VMoI<sub>6</sub> in P4<sub>2</sub>/m, No. 84 was studied in r²SCAN+U+rVV10, where its site magnetic moment (max.) equals 2.49 Bohr magnetons, its μ<sub>0M</sub> equals 0.00 T and its energy gain of the FM state over the most stable alternative spin configuration equals -28.3 meV per magnetic atom.

Within r²SCAN, Cs2NaOsO6 in Fmm2 (remark: the magnetic order is undecided) is found to have a site magnetic moment (max.) of 0.81 Bohr magnetons, a μ<sub>0M</sub> of 0.07 T and an energy gain of the FM state over the most stable alternative spin configuration of 0.0 meV per magnetic atom.

Within r²SCAN, HfMoCo<sub>5</sub>ZnGa<sub>2</sub> in C2/m, No. 12 is found to have a site magnetic moment (max.) of 1.30 Bohr magnetons, a μ<sub>0M</sub> of 0.00 T, a modulus of the electron spin polarization P(E<sub>F</sub>) of 0.00 % and an energy gain of the FM state over the most stable alternative spin configuration of -31 meV per magnetic atom.

Within r²SCAN+rVV10, CoTi2Te5 in P3m1 (remark: the magnetic order is undecided) is found to have a site magnetic moment (max.) of 0.75 Bohr magnetons, a μ<sub>0M</sub> of 0.02 T, a modulus of the electron spin polarization P(E<sub>F</sub>) of 17 % and an energy gain of the FM state over the most stable alternative spin configuration of 0.0 meV per magnetic atom.